KCuO2 (Pmmm)
functional: r²SCAN
crystallographic density Dx: 3.98 g cm⁻³
signed distance to the hull of all other phases (positive above): 31 meV/atom
atomization energy per atom: 3.74 eV atom⁻¹

Y2IrO6 (P2_1/c, No. 14)
functional: r²SCAN
crystallographic density Dx: 6.60 g cm⁻³
signed distance to the hull of all other phases (positive above): 38 meV/atom
atomization energy per atom: 6.07 eV atom⁻¹

NaCl-type MgTe
functional: HSEsol
calculated band gap: 1.08 eV
expt.: MgTe (zincblende, F-43m): band gap = 3.4 eV (direct, low temperature)

half-Heusler TiCoSb (F-43m)
functional: Boltzmann equation in r²SCAN
relative coherence contribution to the lattice thermal conductivity at 300 K (BTE, r2SCAN): 0.00 %
κL,max/κL,min at 300 K (r2SCAN, BTE): 1.00
300 K lattice thermal conductivity (LTC) in the lowest-κ direction from r2SCAN Boltzmann transport calculations: 24.97 W/(m K)
⟨Γ/ω⟩ (phonon BTE, r2SCAN, 300 K): 0.40 %
Tr(κL)/3 at 300 K from DFT (r2SCAN) and the Boltzmann transport equation: 24.97 W/(m K)
expt.: thermal conductivity = 24 W/(m K) (half-Heusler, 298 K)